According to transition-state theory on ωB97M-V//r2SCAN+rVV10, isopropoxodimethylaluminium adsorbed on methylated amorphous SiO2 with 2.8 Si-CH3/nm² and 1.4 OH/nm² (model of SiOCH) (1.45 nm² cell, gas at 10 Pa) (remark: not checked against measurements; one patch of a glass that a learned potential made; the slab may have a lower form) has a log10 of the fractional coverage of physisorbed or chemisorbed intact molecules in equilibrium with the gas at 250 °C, not counting reactions of -4.0.
At the transition-state theory on ωB97M-V//r2SCAN+rVV10 level, Mo(CO)6 adsorbed on a full inhibitor layer of methanesulfonic acid (bound by MeSO3H + OH* → CH3SO3* + H2O; 3.6 per nm²), less one molecule per cell, on amorphous Al2O3 surface with an OH density of 7.2 nm⁻² (1.11 nm² cell, gas at 10 Pa) (remark: not checked against measurements; one patch of a glass that a learned potential made; the slab has a lower form; with estimated vibrations) shows a log10 of the fractional coverage of physisorbed or chemisorbed intact molecules in equilibrium with the gas at 250 °C, not counting reactions of -5.3.